DFT results

antiperovskite Sc₃InC, r2SCAN structure
functional: r2SCAN with spin–orbit coupling
remark: its Fermi surface is small, so slight doping could change this greatly
mean Fermi velocity: 2.48 ×10⁵ m/s

cubic ReAl₁₂ in Im3̄, cubic, r2SCAN structure
functional: LAK
mean Fermi velocity: 8.10 ×10⁵ m/s

cubic Pd₅Cu₅B₂ in F4̄3m, cubic, r2SCAN structure
functional: GGA-PBEsol
mean Fermi velocity: 4.06 ×10⁵ m/s

hexagonal LiCaPb in P6̄m2, hexagonal, r2SCAN structure
functional: HSE
mean Fermi velocity: 5.41 ×10⁵ m/s